Calculated properties

Formula & Symmetry & Method & Result \\
\hline
ScMnC & C2/m & r2SCAN & orbital-resolved DOS at E_F for Sc 3d (eV⁻¹ per Sc atom) 0.40; orbital-resolved DOS at E_F for Mn 3d (eV⁻¹ per Mn atom) 0.65; orbital-resolved DOS at E_F for C 2p (eV⁻¹ per C atom) 0.14 \\
Ti2RhPt & C2/m & r2SCAN & orbital-resolved DOS at E_F for Ti 3d (eV⁻¹ per Ti atom) 1.06; orbital-resolved DOS at E_F for Rh 4d (eV⁻¹ per Rh atom) 0.32; orbital-resolved DOS at E_F for Pt 5d (eV⁻¹ per Pt atom) 0.19 \\